Calculated properties

With rev-vdW-DF2//r2SCAN+rVV10, we obtain for the reaction C4H4N* + H* → pyrrole at a full inhibitor layer of pyrrole (bound by pyrrole + OH* → C4H4N* + H2O; 3.3 per nm²) on amorphous HfO2 with 6.7×10¹⁴ OH/cm² (slab cell with a surface area of 1.19 nm²) (remark: r2SCAN+rVV10 missed its lab check on layers' densities and losses; one patch of a glass that a learned potential made) an activation barrier of 0.48 eV, a reaction energy (to the adsorbed products) of 0.17 eV, a reaction energy (to the separated products) of 0.85 eV and a desorption energy of the gaseous product of 0.68 eV.

With RPBE//r2SCAN+rVV10, we obtain for the etch step (*O)3SiF + ClF3(g) → (*O)2SiF2 + *OClF2 (ClF3 breaking the Si-O back bond) on F-terminated α-cristobalite SiO2(101) (4.9 F nm⁻²) (1.63 nm² slab model) (remark: r2SCAN+rVV10 missed its lab check on barriers; a lower path may exist) an activation barrier (from the adsorbed state) of 0.99 eV, a transition-state energy (relative to the separated reactants) of 1.18 eV and an overall barrier (largest rise from any state to a later one) of 1.27 eV.